Computed values

With r2SCAN, we obtain for the (0001) surface of Ba3MgRu2O9 (P63/mmc) (ending in half a plane of Mg over 3 O) an E_surf of 1.2 J m⁻².

Calculations on the (103) surface of Sc3SiS2 (Immm) (ending in Sc3SiS2 over Sc3SiS2) with r2SCAN yield an E_surf of 0.7 J m⁻².

With r2SCAN, we obtain for the (100) face of tantalum iron germanide TaFeGe (#62) (top layer Ta, then Fe) an E_surf of 2.6 J m⁻².

Calculations on the (111) face of anti-bixbyite Zn3N2 (top layer 3 Zn, then 6 Zn, 3 Zn and 6 N) with r2SCAN yield an E_surf of 0.9 J m⁻².

Calculations on the (10-12) face of calcium platinum fluoride CaPtF6 (#163) (top layer 2 F, then 2 F) with r2SCAN yield an E_surf of 0.5 J m⁻².

Calculations on the (110) surface of monoclinic wolframite-type CuWO4 (P2/c) (ending in O over O) with r2SCAN yield an E_surf of 0.7 J m⁻².

With r²SCAN+U, we obtain for the (0001) face of CoBiSeO6 (#163) (top layer half a plane of Bi, then 3 O) an E_surf of 0.8 J m⁻².

Calculations on the (010) face of Nb-Sn compound NbSn2 (#70) (top layer Sn, then Nb2Sn2) with r2SCAN yield an E_surf of 1.2 J m⁻².

With r2SCAN, we obtain for the (112) face of CuAu-ordered AlCuS2 (top layer AlCuS2, then AlCuS2) an E_surf of 0.6 J m⁻².

Calculations on the (100) surface of Sc3AgZn2 (P4/mmm) (ending in half a plane of AgZn2 over 3 Sc) with r2SCAN yield an E_surf of 1.6 J m⁻².

With r2SCAN, we obtain for the (10-11) face of thallium vanadium oxide Tl4V2O7 (#164) (top layer 2 O, then Tl) an E_surf of 0.3 J m⁻².

Calculations on the (0001) face of strontium copper zinc arsenide Sr3Cu2Zn2As4 (#164) (top layer Zn, then As) with r2SCAN yield an E_surf of 0.5 J m⁻².

With r²SCAN+rVV10, we obtain for the (001) surface of C12H24MgO2 (P-1) (ending in H over H2C) an E_surf of 0.6 J m⁻².

With r²SCAN+rVV10, we obtain for the (001) surface of Ba5P4 (Pnma) (ending in 2 Ba over 2 Ba and P) an E_surf of 0.6 J m⁻².

With r2SCAN, we obtain for the (001) face of TiNiSi-type CoMnGe (top layer Mn, then Ge) an E_surf of 1.9 J m⁻².

Calculations on the (100) face of Y-Ir-Al compound YIrAl (#62) (top layer Y, then Al) with r2SCAN yield an E_surf of 1.5 J m⁻².

Calculations on the (112) face of calcium scandium rhodium arsenide Ca2ScRh4As3 (#115) (top layer As, then Rh) with r2SCAN yield an E_surf of 1.0 J m⁻².

Calculations on the (101) surface of LaPd4Pt2 (I4/mmm) (ending in 2 Pd over Pt) with r2SCAN yield an E_surf of 1.6 J m⁻².

With r²SCAN+rVV10, we obtain for the (011) surface of CsTbSiS4 (P212121) (ending in S (out of 3 S) over half a plane of Tb, S, Si, 2 S (out of 3 S) and Cs) an E_surf of 0.4 J m⁻².

Calculations on the (100) surface of Ru5Si3 (Pbam) (ending in half a plane of Ru over half a plane of Ru and Si) with r2SCAN yield an E_surf of 2.5 J m⁻².

Calculations on the (2-1-16) surface of Si5O(PO4)6 (R-3) (ending in O (out of 3 O) over 2 O, SiO, 2 O (out of 3 O) and O) with r2SCAN yield an E_surf of 1.1 J m⁻².

With r2SCAN, we obtain for the (010) surface of Ba2NiIrIn4 (Amm2) (ending in Ba2NiIrIn4 over Ba2NiIrIn4) an E_surf of 0.9 J m⁻².

With r2SCAN, we obtain for the (010) surface of GdTaO4 (P2/c) (ending in 2 O over Gd) an E_surf of 0.8 J m⁻².

With r2SCAN, we obtain for the (01-12) face of Sr-Rh-Ir compound Sr2Rh3Ir (#166) (top layer half a plane of RhIr, then Sr) an E_surf of 1.4 J m⁻².

Calculations on the (0001) surface of Ca2Hf7O16 (R-3) (ending in 3 O over 3 Hf) with r2SCAN yield an E_surf of 1.3 J m⁻².

With r²SCAN+rVV10, we obtain for the (0001) face of zinc gallium chromium telluride Zn2GaCr3Te8 (#166) (top layer half a plane of Ga, then Zn) an E_surf of 0.5 J m⁻².

With r2SCAN, we obtain for the (111) surface of AgRhF6 (P-1) (ending in 0.5 F (out of AgRhF2) over half a plane of F, half a plane of AgRhF2, half a plane of F, 2 F, AgRhF1.5 (out of AgRhF2) and 2 F) an E_surf of 0.3 J m⁻².

Calculations on the (001) face of magnesium gallium nitride MgGaN (#129) (top layer Mg, then N) with r2SCAN yield an E_surf of 1.2 J m⁻².

With r²SCAN+U, we obtain for the (11-1) face of barium chromium fluoride BaCrF6 (#12) (top layer 2 F, then BaCrF2) an E_surf of 0.3 J m⁻².

Calculations on the (101) surface of HoRuSi (Pnma) (ending in Ho over HoSi) with r2SCAN yield an E_surf of 1.3 J m⁻².

Calculations on the (100) face of calcium ruthenium oxide Ca4Ru2O9 (#14) (top layer half a plane of Ca, then O and CaO) with r2SCAN yield an E_surf of 1.3 J m⁻².

Calculations on the (110) face of C49 TiSi2 (top layer Ti, then Si) with r2SCAN yield an E_surf of 1.9 J m⁻².